According to r2SCAN, the neutral nitrogen self-interstitial in rock-salt GaN (Fm-3m) (32-atom cell) has a net spin magnetisation per cell of 1 Bohr magnetons and a highest spin magnetic moment among all atomic sites of 0.113 Bohr magnetons.

According to MS2, a (010)-oriented surface of GaAl2As2P (Cm) (10.0 Å film) has an ionization potential of 5.60 eV.

According to PBEsol, the (001) surface of MnP-type PtGe (Pnma) (12.2 Å film) has a mean nearest-neighbour distance of 2.482 angstrom, a separation of the film's two opposite outermost atomic planes of 11.29 angstrom and a minimum distance between any two atoms of 2.443 angstrom.

According to PBE, a neutral gallium vacancy (site 1 of 2) in Ga2AlN3 (P3m1) (24-atom cell) (remark: doubtful: the moment doesn't fit the electron count, so bands are partly filled on this k-mesh) has a net spin magnetisation per cell of 1.912 Bohr magnetons and a highest spin magnetic moment among all atomic sites of 0.432 Bohr magnetons.

At the RPBE level, a neutral Se vacancy (next to 3 W) in a sheet of NbW2S3Se3 (27-atom cell, from the pure elements) (remark: doubtful: it includes the strain energy of another functional's geometry) shows a formation enthalpy of 2.01 eV.

At the PBE level, a film with its surfaces parallel to the (11-20) planes of MoC (about 7 Å thick, with Si for the outermost C) shows a work function of 4.74 eV.

According to PBE+D3, GaAl4As5 (Imm2) (remark: without LO-TO splitting) has an ω_max(Γ) of 362 cm⁻¹.

At the r2SCAN level, the neutral tellurium self-interstitial in hexagonal CdTe (36-atom cell, Cd-rich) shows a formation enthalpy of 2.85 eV.

At the HSE06 level, a neutral tin vacancy in K2SnO3 (Pnma) (24-atom cell) (remark: doubtful) shows a calculated maximum bandgap in the neighbourhood of the Fermi energy of 1.050 eV.

According to LDA, cubic LuH2 has a mean density of states in a window of roughly ±0.4 eV centred on EF of 0.200 states/eV per atom.

At the PBE level, AlVC2 (P3m1) shows a C33 of 188.8 GPa and a C44 of 67.87 GPa.

According to PBEsol, mercury replacing indium in YScInN3 (P3m1) (1 in 4) (remark: doubtful) has a net spin magnetisation per cell of 0.271 Bohr magnetons and a highest spin magnetic moment among all atomic sites of 0.025 Bohr magnetons.

At the HSE06 level, Bi4SeTe5 (P2/m) shows a calculated smallest valence-to-conduction band gap at the same k-point of 0.551 eV.

According to rev-vdW-DF2, a two-dimensional crystal of 2H-MoTe2 (P6_3/mmc) (1 layer) has a conduction-band effective mass of 0.58 mₑ.

At the HSE06@PBE level, a (100)-oriented surface of Na5SrCaP3 (I-4m2) (9.9 Å film) (remark: doubtful: the step to a band edge, which was taken from another method's bands, may not hold here) shows an ionization potential of 2.79 eV.

According to vdW-DF-cx, a two-dimensional crystal of Sb2SeTe2 (R3m) (3 layers) (remark: doubtful) has an ionization potential of 5.38 eV.

According to HSEsol, the (111) surface of K2S (Fm-3m) (8.6 Å film) has an electron affinity χ of 1.03 eV.

According to PBEsol, a film with its surfaces parallel to the (110) planes of InPbTe2 (about 13 Å thick ({100} on the underlying cubic axes), with Sn for the outermost Pb) has a work function of 4.45 eV.

At the LDA level, a (11-20)-oriented surface of Y4AgHg2In (R-3m) (7.8 Å film) shows a calculated VBM–CBM gap of 0.00 eV.

At the PBE+D3(BJ) level, a (010)-oriented surface of InGaAlP3 (Imm2) (4.0 Å film) (remark: doubtful: it includes the strain energy of another functional's geometry) shows an E_surf of 0.82 J m⁻².

According to SevenNet-0 (machine-learned potential), a (110)-oriented surface of TiAu4 (I4/m) (9.1 Å film) has an E_surf of 0.66 J m⁻².

At the LAK level, NiRuSi4 (P4/mmm) shows a mean density of states in a window of roughly ±0.4 eV centred on EF of 0.311 states/eV per atom.

At the AM05 level, Zr3TiC4 (Pm-3m) shows a mean density of states in a window of roughly ±0.4 eV centred on EF of 0.168 states/eV per atom.

According to r2SCAN, a neutral N-on-P antisite in Hf2Nb2C2PN (I4/mmm) (32-atom cell, from the pure elements) has a formation enthalpy of -2.34 eV.